[r²SCAN] MnPdPtGa (I-4m2): mean Bader atomic volume of manganese = 10.3 Å3, mean Bader atomic volume of palladium = 16.6 Å3, mean Bader atomic volume of platinum = 20.1 Å3, mean Bader atomic volume of gallium = 11.8 Å3